Formula; Symmetry; Functional; Result
C₁₈H₁₂CoN₂S₂; P2₁/c, no. 14; r²SCAN+rVV10; "electron DOS mass m_de 14 m₀; conduction-band effective DOS at 300 K 1.4e+21 per cm³; separation between the lowest conduction band and the next one of the same spin 0.00 eV; m_h* 2.7 m₀; hole density-of-states effective mass 4.8 m₀; effective density of states at the valence band edge at 300 K 2.6e+20 per cm³"
LaPO₄; I4₁/a, no. 88; DFT-r2SCAN; "electron DOS mass m_de 43 m₀; conduction-band effective DOS at 300 K 7e+21 per cm³; splitting between the lowest and second-lowest conduction bands 0.00 eV; m_h* 3.4 m₀; hole density-of-states effective mass 8.0 m₀; effective density of states at the valence band edge at 300 K 5.7e+20 per cm³"
RbK₂AgO₂; Pnnm, no. 58; DFT-r2SCAN; "electron DOS mass m_de 0.89 m₀; conduction-band effective DOS at 300 K 2.1e+19 per cm³; splitting between the lowest and second-lowest conduction bands 0.70 eV; m_h* 11 m₀; hole density-of-states effective mass 20 m₀; effective density of states at the valence band edge at 300 K 2.2e+21 per cm³"
Nb₃Sb(PO₄)₆; R3, no. 146; DFT-r2SCAN; "electron DOS mass m_de 6.2 m₀; conduction-band effective DOS at 300 K 3.9e+20 per cm³; splitting between the lowest and second-lowest conduction bands 0.00 eV; m_h* 9.8 m₀; hole density-of-states effective mass 11 m₀; effective density of states at the valence band edge at 300 K 9.1e+20 per cm³"
KCuRuF₆; C2, no. 5; DFT-r2SCAN; "electron DOS mass m_de 19 m₀; conduction-band effective DOS at 300 K 2.1e+21 per cm³; separation between the lowest conduction band and the next one of the same spin 0.47 eV; energy distance to the bottom of the conduction band of opposite spin 1.96 eV; hole density-of-states effective mass 26 m₀; effective density of states at the valence band edge at 300 K 3.3e+21 per cm³"
CsRuH₂Cl₈; C2/m, no. 12; r²SCAN+rVV10; "electron DOS mass m_de 8.2 m₀; conduction-band effective DOS at 300 K 5.9e+20 per cm³; separation between the lowest conduction band and the next one of the same spin 0.05 eV; m_h* 4.8 m₀; hole density-of-states effective mass 8.1 m₀; effective density of states at the valence band edge at 300 K 5.8e+20 per cm³"
Tl₂Cu₂ZrSe₄; C2/m, no. 12; DFT-r2SCAN; "electron DOS mass m_de 0.61 m₀; conduction-band effective DOS at 300 K 1.2e+19 per cm³; splitting between the lowest and second-lowest conduction bands 0.95 eV; m_h* 0.83 m₀; hole density-of-states effective mass 1.7 m₀; effective density of states at the valence band edge at 300 K 5.6e+19 per cm³"
BaCrTeO6; C2; DFT-r2SCAN; "electron DOS mass m_de 17 m₀; conduction-band effective DOS at 300 K 1.8e+21 per cm³; separation between the lowest conduction band and the next one of the same spin 1.32 eV; m_h* 7.8 m₀; hole density-of-states effective mass 8.2 m₀; effective density of states at the valence band edge at 300 K 5.8e+20 per cm³"
C14H11F6N2OP; P-1; r²SCAN+rVV10; "electron DOS mass m_de 2.9 m₀; conduction-band effective DOS at 300 K 1.3e+20 per cm³; splitting between the lowest and second-lowest conduction bands 0.09 eV; m_h* 3.8 m₀; hole density-of-states effective mass 5.0 m₀; effective density of states at the valence band edge at 300 K 2.8e+20 per cm³"
ordered Ge₀.₄₃₇₅Si₀.₅₆₂₅; P1, no. 1; DFT-r2SCAN; "electron DOS mass m_de 1.2 m₀; conduction-band effective DOS at 300 K 3.4e+19 per cm³; splitting between the lowest and second-lowest conduction bands 0.02 eV; m_h* 0.28 m₀; hole density-of-states effective mass 0.70 m₀; effective density of states at the valence band edge at 300 K 1.5e+19 per cm³"
Na₂TlVBr₆; P1, no. 1; r²SCAN+U+rVV10; "electron DOS mass m_de 2.7 m₀; conduction-band effective DOS at 300 K 1.1e+20 per cm³; separation between the lowest conduction band and the next one of the same spin 1.15 eV; energy distance to the bottom of the conduction band of opposite spin 1.24 eV; m_h* 3.7 m₀; hole density-of-states effective mass 5.1 m₀"
Nb₂O₂(Se₂O₅)(SeO₃)₂; Pc, no. 7; DFT-r2SCAN; "electron DOS mass m_de 2.3 m₀; conduction-band effective DOS at 300 K 8.8e+19 per cm³; splitting between the lowest and second-lowest conduction bands 0.08 eV; m_h* 3.1 m₀; hole density-of-states effective mass 4.1 m₀; effective density of states at the valence band edge at 300 K 2.1e+20 per cm³"